Calculated properties

formula & case & functional & remark & activation energy relative to the separately adsorbed reactants [eV] \\
\hline
reaction Ru(dmbd)(CO)3* + O* → Ru(CH3C(CH2)C(CH2)CH2)(CO)3* + OH* on Ru(10-15) & dmbd: 2,3-dimethylbutadiene & optB88-vdW//rev-vdW-DF2 & the same calculation in rev-vdW-DF2 missed its lab check; the barrier may be too low, as DFT didn't follow the whole path; a much lower path may exist & 2.18 \\
reaction Mo(CH2CHCH2)Cp(CO)2* + H* → Mo(CH2CHCH2)(CO)2* + CpH* on Mo(110) precovered with 4.6 H per nm² & surface cell area 1.75 nm² & rev-vdW-DF2 & this method missed its lab check on clean surfaces' barriers; a bond is so stretched that an adsorbate may be little more than its pieces; an adsorbed state may be short-lived; the barrier may be far too high, as the path may not begin at the reactant's lowest pose; the barrier may be too low, as DFT didn't follow the whole path; DFT didn't follow the whole path & 2.95 \\